{"compound": "amorphous InGaZnO4 (cooled at 270 K/ps)", "system": "O atom (bonded to 1 Ga and 3 Zn; 3.44 Å from the defect) at interstitial H (charge +1; as a hydroxyl; nearest metals Zn at 2.2 Å, Ga at 2.4 Å, Zn at 2.6 Å, Zn at 2.7 Å and In at 2.7 Å)", "method": "DFT-r2SCAN", "remark": "not checked against measurements; a learned potential made the glass; without the cell's charged background, about 0.2 eV higher per unit of positive charge; with the core hole its sign may differ", "initial-state contribution to the O 1s binding energy shift from the average over O atoms in the defect-free film [eV]": -0.15, "O 1s binding energy shift without final-state effects, relative to the same atom in the absence of the defect [eV]": -0.30}